Calculated properties

- Mg2CdZnO4 (P4/mmm), point defect Cl_O (next to 2 Cd and 4 Mg), substituted fraction x = 1/16: r2SCAN+D3(BJ)-ATM substitution energy E_sub 4.5 eV
- AgCuAl2O4 (P-6m2), H substituting for O (next to 3 Al and 1 Cu), 1 in 16: DFT-PBE (remark: doubtful) substitution energy E_sub 4.9 eV
- cuprite-type silver oxide, point defect N_O, substituted fraction x = 1/8: DFT-PBEsol (remark: doubtful) substitution energy E_sub 2.6 eV
- LaPd2Sb2 (P4/nmm), Sr substituting for La, 1 in 6: PET-MAD-S 1.6 (machine-learned potential) substitution energy E_sub 0.6 eV
- Sn2S3Se (Ima2), point defect Te_Se, substituted fraction x = 1/4: DFT-PBE (remark: doubtful) substitution energy E_sub 0.6 eV
- InGaAl2O6 (R3), Zn substituting for Ga, 1 in 4: DFT (LDA) (remark: doubtful: it includes the strain energy of another functional's geometry) substitution energy E_sub 2.9 eV
- wurtzite aluminum phosphide, point defect Sb_P, substituted fraction x = 1/18: DFT (r2SCAN) (remark: doubtful: it includes the strain energy of another functional's geometry) substitution energy E_sub 1.5 eV
- V5S4 (I4/m), point defect N_S, substituted fraction x = 1/12: DFT-PBEsol substitution energy E_sub 1.0 eV
- W2SSe3 (P3m1), point defect As_S, substituted fraction x = 1/4: optB88-vdW (remark: doubtful: it includes the strain energy of another functional's geometry) substitution energy E_sub 2.0 eV
- Cd2ZnTe3 (I-4m2), point defect Cu_Zn, substituted fraction x = 1/5: SevenNet-l3i5 (machine-learned potential) substitution energy E_sub 0.9 eV
- GeSiCSn (R3m), point defect Ga_Ge (3-fold site), substituted fraction x = 1/8: DFT-PBE substitution energy E_sub 0.3 eV
- trigonal selenium (P3121), point defect I_Se, substituted fraction x = 1/27: PBE+D3(BJ) (remark: doubtful: it relaxed to a cell whose proportions differ from the given one's by over 8%) substitution energy E_sub 0.7 eV
- NbWSe4 (P-6m2), point defect Sb_W, substituted fraction x = 1/4: PET-OMAD-S (machine-learned potential) (remark: doubtful: it includes the strain energy of another functional's geometry) substitution energy E_sub 3.7 eV
- Zn4S3Se (Amm2), point defect Cl_Se, substituted fraction x = 1/4: DFT-PBE substitution energy E_sub 1.2 eV
- MgCd2S2Se (Cm), point defect Cl_S (next to 3 Cd and 1 Mg), -2.4% biaxial strain in the (11-20) plane (indexed on the ordered cell), 1 in 8: PET-OMat-S (machine-learned potential) substitution energy E_sub 0.1 eV
- RhCo3Si4 (R3), point defect Ag_Rh, in-plane biaxial strain of +1.6%, (0001) orientation (pseudocubic {111}), 1-in-4 substitution: PET-OMAD-S (machine-learned potential) substitution energy E_sub 3.0 eV
- SnGeSi3 (Cm), Sb substituting for Sn (next to 4 Si), 1 in 6: DFT-PBEsol substitution energy E_sub 0.6 eV
- K2PtC2 (P-3m1), point defect N_C, substituted fraction x = 1/12: DFT (r2SCAN) substitution energy E_sub -0.6 eV
- Sn2Si3C5 (R3m), Ga substituting for Si (site 2 of 3), 1 in 9: DFT-PBE (remark: doubtful: it includes the strain energy of another functional's geometry) substitution energy E_sub 1.5 eV
- GaAl2Sb3 (I-4m2), Si substituting for Sb (next to 4 Al), 1 in 15: DFT-PBEsol substitution energy E_sub 1.0 eV
- Nb2Cr2CN (P4mm), point defect Ta_Nb (next to 4 C and 1 N), substituted fraction x = 1/8: SevenNet-0 (machine-learned potential) substitution energy E_sub -0.2 eV
- B1 lithium fluoride, point defect Ag_Li, substituted fraction x = 1/16: revPBE+D3(BJ) (remark: doubtful: it includes the strain energy of another functional's geometry) substitution energy E_sub 5.9 eV
- ε-tantalum nitride (P-62m), point defect Zr_Ta (3-fold site), substituted fraction x = 1/18: DFT-PBEsol substitution energy E_sub -0.9 eV
- InGaAlAs3 (Cm), point defect Pb_Ga (site 2 of 2), substituted fraction x = 1/6: revPBE+D3(BJ) (remark: doubtful: it includes the strain energy of another functional's geometry) substitution energy E_sub 1.8 eV
- SrHfP2 (R-3m), point defect Ba_Sr, substituted fraction x = 1/7: DFT-PBEsol (remark: doubtful) substitution energy E_sub 0.4 eV
- KPt2S3 (R-3m), point defect Se_S, substituted fraction x = 1/12: DFT-PBEsol substitution energy E_sub 0.2 eV
- Ga4PAs2Sb (P3m1), point defect Se_P, substituted fraction x = 1/4: SevenNet-0+D3(BJ) (machine-learned potential) substitution energy E_sub -0.4 eV
- tausonite (strontium titanate), point defect Sn_Ti, substituted fraction x = 1/8: RPBE (remark: doubtful: it includes the strain energy of another functional's geometry) substitution energy E_sub 4.9 eV
- W4Se5S3 (Cm), point defect Bi_S (site 1 of 3), substituted fraction x = 1/6: PBE+D3(BJ) substitution energy E_sub 3.1 eV
- LiPd4AgAl2 (R-3m), point defect Cu_Ag, substituted fraction x = 1/4: DFT-PBEsol substitution energy E_sub -0.4 eV
- face-centered cubic platinum, point defect Ag_Pt, substituted fraction x = 1/27: MACE-MPA-0 (machine-learned potential) substitution energy E_sub 0.2 eV
- MnSe (R-3m), I substituting for Se, 1 in 14: DFT-PBEsol substitution energy E_sub 0.9 eV